NaMg2AlS4 in I-42m, +1.2% biaxial strain in the (100) plane
functional: r2SCAN meta-GGA
c: 10.27 Å
ρ: 2.054 g/cm^3
mean NN distance: 2.369 Å
smallest first-neighbour distance of magnesium: 2.471 Å
longest Mg–neighbour distance in the first coordination sphere: 2.479 Å
relative change in the (100) interplanar spacing: -1.311 %

KMgPCl6 in P312
functional: PET-MAD-S 1.6 (machine-learned potential)
V/N: 27.3 Å³ per atom

Ba2Ni2In in R-3m, at 4 GPa
functional: DFT (PBEsol)
V/N: 27.2 Å³ per atom

Ba2CdWO6 in I4/m
functional: HSE06 hybrid DFT
theoretical Eg: 4.61 eV

SrPbFeBiO6 in F-43m, on the lattice of SrPbFeNbO6
functional: OFR2
density of electronic states g(E) within roughly 0.2 eV on either side of the Fermi level: 0.323 states/eV per atom
spin polarization around the Fermi energy: -85.54 %
maximum spin magnetic moment on a single atom: 2.376 μB

Cu2HgTiS4 in I-42m
functional: B1WC
theoretical direct band gap: 1.535 eV

PtAuAg2 in P4mm
functional: HSE06 hybrid DFT
theoretical Eg: 0.00 eV

Na5H4Cl in Immm
functional: r²SCAN+D4
remark: doubtful: it includes the strain energy of another functional's geometry
ΔEf: -0.64 eV/atom

GaAl2PAs2 in I-4m2, +2.4% biaxial strain in the (001) plane
functional: GFN1-xTB (tight binding)
V/N: 22.6 Å³ per atom

CuCl3 in C2/m, -3.6% uniaxial strain along [001], other dimensions held
functional: MACE-MPA-0+D3(BJ) (machine-learned potential)
highest phonon frequency at q = 0 for the cell used in the calculation: 270.2 cm⁻¹
energy relative to the unstrained structure: 1.520 meV/atom
uniaxial stress (tension positive): -0.603 GPa

KNa3Pt2H4 in P-4m2
functional: DFT (PBEsol)
CBM effective mass: 0.36 m₀

GeSnS3Te in P3m1, -1.5% biaxial strain in the (0001) plane
functional: HSE06+D3(BJ)
density of electronic states g(E) within roughly 0.2 eV on either side of the Fermi level: 0.236 states/eV per atom
half-trace of the in-plane stress tensor (compression negative): -1.831 GPa